Calculated properties

We ran r2SCAN on HSE06 geometries on Ru substituting for Ge in argutite (germanium dioxide) (charge +1, spin 3/2, about D2h symmetry, nucleus: Ge with 6 O at 1.87 to 1.95 Å, 3.48 Å from the atom with the most spin, mean of 4 alike) (remark: the sign means little, as η is near 1) and found that its ⁷³Ge quadrupolar coupling constant is 18.2 MHz.